First-principles data

Q: What does HSE06 on r2SCAN+rVV10 geometries give for 180° domain wall on (010) in ferroelectric orthorhombic Pca2_1 Hf₀.₅Zr₀.₅O₂ with Zr substituted for Hf at the wall (same tetragonal pattern in both domains, no polar-layer offset, cation species alternating by plane along [001], defect charge 0, site (0, 0, 0) of the nonpolar parent cell, wall area per defect 53 Å²) (remark: not checked against measurements)?
A: The binding energy to the wall (positive if they attract) is 0.020 eV and the size of its energy difference between the two domains is 0.001 eV.

Task: estimate the r2SCAN+rVV10 on rescaled r2SCAN geometries result for fluorine in an interstitial position in Mo (Im3̄m, #229) (at 1 bar F₂, assuming no compound formation) (remark: not checked against measurements).
Answer: log10 of the solubility in F atoms per host atom (100 °C) -23.3, log10 of the solubility in F atoms per host atom (400 °C) -14.7 and log10 of the solubility in F atoms per host atom (800 °C) -10.6

Task: estimate the LC-ωPBE-D3(BJ)/SMD//B3LYP-D4 result for the Si(CH₃)(OSiH₃)₃ + NH₂OH reaction yielding CH₄ + Si(ONH₂)(OSiH₃)₃ in water (1 molar in pure water, molecules treated as undissociated, explicit solvent omitted) (remark: checked against only a few measurements).
Answer: Gibbs energy of reaction at 25 °C -75.6 kJ/mol

Q: What does scalar-relativistic CCSD(T) give for an isolated neutral Ga–Pt atom pair (lowest electronic state found, relative to the separated-atom limit) (remark: not checked against measurements)?
A: The interaction energy (0.9 Å apart) is 298.9 eV.

Q: What does HSE06 on r2SCAN geometries give for an In atom (bonded to 5 O; 2.68 Å from the defect) at interstitial H (charge -1; as a hydroxyl; nearest metals Ga at 2.5 Å, In at 2.7 Å, Ga at 3.2 Å, In at 3.2 Å and Ga at 3.5 Å) in amorphous In-Ga-Zn oxide (In:Ga:Zn = 2:2:1) (remark: such values missed their lab check, which had only other elements; a learned potential made the glass; it may ionize in a larger cell; metals trap two of the electrons, and in HSE06 such forms are almost never as stable as charge +1; includes a lasting rearrangement of the glass)?
A: The quadrupole coupling C_Q of ¹¹⁵In is 381 MHz.

Q: What does optB88-vdW//rev-vdW-DF2 give for V₇Al₄₅ (C2/m, #12) (remark: not checked against measurements)?
A: The harmonic free energy of formation at 200 °C is -0.147 eV/atom, the harmonic free energy of formation at 300 °C is -0.144 eV/atom and the harmonic free energy of formation at 400 °C is -0.140 eV/atom.

Task: estimate the HISS result for oxygen vacancy near the a-Al₂O₃/a-In₃GaZn₂O₈ interface (d = 6.8 Å from interface 1 into a-In₃GaZn₂O₈, first shell 1 Ga / 1 In / 2 Zn) (remark: one site in one model; one charge is only metastable; the glass itself may hold the carrier; includes a wider rearrangement of the stack; not converged with the cell's size; an unsure charge correction; a lower structure may be missing; the same calculation in HSE06 missed its lab check).
Answer: transition level above valence band of amorphous In3GaZn2O8 (+2/+1) 3.20 eV

Q: What does rev-vdW-DF2 on r2SCAN+rVV10 geometries give for one NO molecule on free-standing monolayer h-BN with a six-atom hole (one ring) whose 6 rim atoms each carry one H (remark: r2SCAN+rVV10 missed its lab check on the few such cases measured; the molecule can also react with the sheet)?
A: The adsorption energy (in its physisorption well, negative if bound) is -0.128 eV.

Task: estimate the r2SCAN+rVV10 on rescaled rev-vdW-DF2 geometries result for a substitutional F atom in the top layer of Ru(101̄0) (fluorine relaxes away from the ideal site) (remark: the same calculation in rev-vdW-DF2 missed its lab check on pure metals).
Answer: substitution energy (F taken from gaseous HF minus ½ H2, Ru returned to solid Ru) 0.27 eV and segregation energy (from the like site 4.6 Å deep, negative if this site is favored) -4.11 eV

Task: estimate the r2SCAN + transition-state theory with a kT/h prefactor result for a vacant O site near the interface of orthorhombic-phase Hf₀.₅Zr₀.₅O₂(100) on amorphous Al₂O₃ (0.0 Å into the amorphous Al2O3 from interface 1, total charge 0, reaction: among the atoms of the O vacancy + H2, a step that breaks Al-H and Al-H and forms Zr-H and Hf-H) (remark: one path at one site in one model; a more direct path may be much lower; a higher saddle may be missing; more than one step, with one saddle converged; the products have a lower arrangement; not checked against measurements).
Answer: log10 of the zero-point-corrected reverse rate per second (at 125 °C) 1.5 and log10 of the zero-point-corrected reverse rate per second (at 400 °C) 6.4

Q: What does RPBE//rev-vdW-DF2 give for the reaction CH₂CH* → CH₂* + CH* on Si-terminated MnP-type RhSi(011) (axes b < a < c) (remark: not checked against measurements)?
A: The reaction energy (each species adsorbed separately) is 1.18 eV.

Task: estimate the HSE06 on r2SCAN geometries result for an O atom (bonded to 2 Ga and 2 Zn; 2.98 Å from the defect) at an O vacancy holding two H (charge 0; as two H on metals; the missing O was bonded to 2 In and 1 Ga; nearest metals In at 1.8 Å, Ga at 2.1 Å, In at 2.4 Å, Ga at 3.1 Å and Zn at 3.4 Å) in amorphous InGaZnO_x (In/Ga/Zn molar ratio 3/1/2) (remark: such values missed their lab check; a learned potential made the glass; includes a lasting rearrangement of the glass).
Answer: quadrupole coupling C_Q of ¹⁷O -3.57 MHz

Task: estimate the scalar-relativistic r2SCAN result for an isolated neutral Si–Br atom pair (unrestricted formalism, lowest electronic state obtained).
Answer: net number of unpaired spins (0.2 Å apart) 1, net number of unpaired spins (0.25 Å apart) 5, net number of unpaired spins (0.3 Å apart) 5, net number of unpaired spins (0.35 Å apart) 3, net number of unpaired spins (0.4 Å apart) 3 and net number of unpaired spins (0.45 Å apart) 3

Q: What does DFT-r2SCAN give for the vacancy–titanium complex (V_O–Ti_Hf) in o-HfO₂ (Pca2₁, #29) (most stable configuration of each charge state) (remark: not checked against measurements)?
A: The lowest principal value of the elastic dipole (positive if it expands the crystal) (charge +2, Fermi level at the valence band top) is -13.8 eV, the middle principal value of the elastic dipole (positive if it expands the crystal) (charge +2, Fermi level at the valence band top) is -5.5 eV and the highest principal value of the elastic dipole (positive if it expands the crystal) (charge +2, Fermi level at the valence band top) is 1.0 eV.

Task: estimate the binary-encounter-Bethe (BEB) theory on Hartree-Fock orbitals with an ωB97M-V threshold result for gaseous HfF2Cl (name: chlorodifluorohafnium) (remark: not checked against measurements; Hartree-Fock's electronic state may differ from DFT's).
Answer: total electron-impact ionization cross section at 70 eV 8.36 Å², total electron-impact ionization cross section at 100 eV 8.43 Å², total electron-impact ionization cross section at 200 eV 7.11 Å², total electron-impact ionization cross section at 500 eV 4.42 Å² and total electron-impact ionization cross section at 1000 eV 2.75 Å²

Q: What does transition-state theory on r2SCAN+rVV10 give for the etch step (*Si)2(*SiH)SiH + CF2(g) → (*Si)2SiH-CF2-*SiH (CF2 inserting into the Si-Si dimer bond) on Si(100)-(2×1), with one H on each dimer atom (1.18 nm² cell) (remark: this method missed its lab check on barriers)?
A: The log10 of the rate of crossing the barrier in s⁻¹ (from the gas at 1 Torr, per free site, 25 °C) is -3.6, the log10 of the rate of crossing the barrier in s⁻¹ (from the gas at 1 Torr, per free site, 250 °C) is -1.5, the log10 of the rate of crossing the barrier in s⁻¹ (from the gas at 1 Torr, per free site, 600 °C) is -0.2, the log10 of the rate constant of crossing the barrier in s⁻¹ (from the adsorbed state, 25 °C) is 4.0 and the log10 of the rate constant of crossing the barrier in s⁻¹ (from the adsorbed state, 250 °C) is 7.0.

Task: estimate the ωB97M-V/SMD//B3LYP-D4 result for the fourth transition state in the aqueous cleavage of the Si-N bond of Si(NH2)2F-NHSiH3 (a cluster model of silicon nitride) by H2SO4 (3 further explicit waters, etchant at 1 mol/L, its parts already together, associative path; at this point: Si-O forms).
Answer: Si-N Wiberg bond order (bond to the leaving group) 0.69, intrinsic atomic orbital charge on the central Si 1.80 e, intrinsic atomic orbital charge on the leaving N -1.18 e and Si-O Wiberg bond order (forming bond) 0.24

Q: What does DFT-r2SCAN give for an In atom (bonded to 6 O; 3.68 Å from the defect) at interstitial H (charge -1; as a hydroxyl; nearest metals In at 2.6 Å, In at 2.7 Å, In at 3.0 Å, In at 3.1 Å and In at 3.2 Å) in amorphous In2O3 (remark: such values missed their lab check, which had only other elements; a learned potential made the glass; it may ionize in a larger cell; metals trap two of the electrons, and in HSE06 such forms are almost never as stable as charge +1; includes a lasting rearrangement of the glass; the sign means little, as η is near 1)?
A: The quadrupole coupling C_Q of ¹¹⁵In is 149 MHz and the field-gradient asymmetry η is 0.96.

Task: estimate the B3LYP-D4/C-PCM with no outer waters result for the [In(C₂H₃O₂)(H₂O)₅]²⁺ complex in water (octahedral, singlet, ligand bound by 1 carboxyl O; ligand, in any protonation state: acetate).
Answer: highest harmonic wavenumber 3793 cm-1

Q: What does DFT (LDA) give for wurtzite AlN with Er on 41.7% of the cation sites (stress-free, one quasi-random Al28Er20N48 cell, single domain) (remark: the same calculation in r2SCAN+rVV10 missed its lab check)?
A: The piezoelectric constant d33 is 29.0 pm/V, the piezoelectric constant d31 is -12.1 pm/V, the piezoelectric constant d15 is -4.9 pm/V and the piezoelectric constant d33,f of a clamped film (along c) is 12.51 pm/V.

Task: estimate the DFT-r2SCAN result for an O atom (bonded to 3 Ga; 3.44 Å from the defect) at interstitial H (charge -1; as H on metal; nearest metals Ga at 1.7 Å, Ga at 2.0 Å, Ga at 2.2 Å, Ga at 2.7 Å and Ga at 2.9 Å) in amorphous Ga-Zn mixed oxide with a molar Ga-to-Zn ratio of 5:1 (remark: such values missed their lab check; a learned potential made the glass; usually not the lowest form at this charge; the sign means little, as η is near 1).
Answer: quadrupole coupling C_Q of ¹⁷O 5.52 MHz and field-gradient asymmetry η 0.95

Task: estimate the r2SCAN + transition-state theory with r2SCAN vibrations result for ZrSi₂ (Cmcm, #63) (stoichiometric composition) (remark: this method missed its lab check on diffusion in compounds; a lower path may exist).
Answer: Arrhenius activation energy at 300 °C of the net-transport (not tracer) diffusivity of Zr (along b) 6.89 eV, log10 of the net-transport (not tracer) diffusivity of Zr in cm²/s at 100 °C (along b) -91.5, log10 of the net-transport (not tracer) diffusivity of Zr in cm²/s at 300 °C (along b) -59.0, log10 of the net-transport (not tracer) diffusivity of Zr in cm²/s at 400 °C (along b) -50.0, prefactor of the net-transport (not tracer) diffusivity of Zr (along b) 40 cm²/s and activation volume of the net-transport (not tracer) diffusivity of Zr (along b) 1.03 atomic volumes

Task: estimate the r2SCAN-D4/SMD//B3LYP-D4 result for the aqueous reaction Si(CH₃)₃-OSi(CH₃)₃ + OH⁻ (Si–O bond scission) (3 extra explicit H2O, [etchant] = 1 M, associative pathway) (remark: this method missed its lab check; the change with temperature is unreliable).
Answer: log10 of the Eyring rate per bond in s⁻¹ (80 °C, 1 mol/L of etchant) -1.8

Task: estimate the RPBE result for interstitial H segregated to the B20 CoSi(001)/TiN(111) interface with N termination of the TiN (areal solute density 1/1.15 nm⁻², commensurate 6:15 surface cells, θ = 0°, ε(TiN) = 1.5%, -2.4%) (remark: the same calculation in r2SCAN missed its lab check; an idealized interface, with no sites tried inside the TiN; the host has moments that may be an artifact; the interface was relaxed in a higher electronic state).
Answer: Rice-Wang change in the work of separation per solute atom (negative if embrittling) (solute on the TiN fracture surface) -1.21 eV

Q: What does r2SCAN+rVV10 give for HfCp2Cl2 adsorbed on 4H-SiC(0001), with one OH on each top Si atom (undissociated, 1.02 molecules/nm²) (remark: not checked against measurements; an idealized termination)?
A: The adsorption energy (negative if bound) is -0.71 eV.

Q: What does DFT-r2SCAN give for the nitrogen–hafnium complex (Nᵢ–Hf_Al) in 2H-AlN (charge -2, Cs symmetry, local vibrational mode: the 3rd highest of 3, mostly of atoms other than the defect's N)?
A: The isotope shift of the harmonic wavenumber (¹⁵N in place of ¹⁴N at the defect's N) is -2.4 cm-1 and the isotope shift of the harmonic wavenumber (¹⁵N in place of ¹⁴N at an N 2.31 Å from the defect's N) is -26.1 cm-1.

Task: estimate the B3LYP-D4/C-PCM result for the intermediate in the aqueous cleavage of the Si-O bond of Si(OH)2F-OSiH3 (a cluster model of SiO2) by acid hydrolysis with H3O⁺ (1 further explicit water, etchant at 1 mol/L, associative path; at this point: adduct).
Answer: Si-O distance (bond to the leaving group) 1.804 Å

Task: estimate the r2SCAN-D4//ωB97X-D3(BJ) result for the reactant complex of the gas-phase abstraction Cu(iPr-amd) + OH → Cu(CH3CH(CH3)NC(CH2)NCH(CH3)CH3) + H2O (doublet; iPr-amd: N,N'-diisopropylacetamidinate) (remark: not checked against measurements).
Answer: enthalpy at 298 K relative to the separated reactants -324.8 kJ/mol

Q: What does one-shot HSE06 on r2SCAN+rVV10 orbitals and geometries give for a free-standing (001) film of 6 cation layers cut from antipolar orthorhombic (Pbca) ZrO2 (indexed on a 10.1 × 5.3 × 5.1 Å cell, in-plane lattice relaxed, with areas as cut, bare) (remark: this method missed its lab check; the k-mesh can miss a band edge)?
A: The ionisation energy (from the bulk band edge, mean of both faces) is 7.94 eV.

Q: What does DFT-HSE06 give for N on O's site next to a vacancy of Al in α-Al2O3 (R-3c) (charge -1, spin 1/2, about C1 symmetry, nucleus: Al with 6 O at 1.84 to 1.96 Å, 2.72 Å from the atom with the most spin) (remark: the isotropic part lacks core polarization)?
A: The principal ²⁷Al hyperfine value (smallest in size) is 29.8 MHz, the principal ²⁷Al hyperfine value (middle in size) is 30.4 MHz and the principal ²⁷Al hyperfine value (largest in size) is 37.7 MHz.

Task: estimate the r2SCAN+rVV10 result for a short-circuited metal-ferroelectric-metal capacitor of P4mm PbTiO₃(001) with RuO₂-terminated SrRuO₃(001) as the metal (9 cation planes thick, ending in PbO, cubic perovskite SrRuO3 strained to fit the film, abrupt single-domain model, planes counted from the interface that the polarization points away from) (remark: not checked against measurements).
Answer: mean cation Bader charge in cation plane 7 1.44 e, mean cation Bader charge in cation plane 8 2.31 e and mean cation Bader charge in cation plane 9 1.45 e

Task: estimate the ωB97M-V/SMD//B3LYP-D4 with no outer waters result for aqueous C6H11N3O2²⁺ (singlet, protonated at amine N, carboxyl O and ring N ×2; ligand, in any protonation state: L-histidinate).
Answer: intrinsic atomic orbital charge on the most negative donor atom -0.57 e and intrinsic atomic orbital charge on the most positive H 0.445 e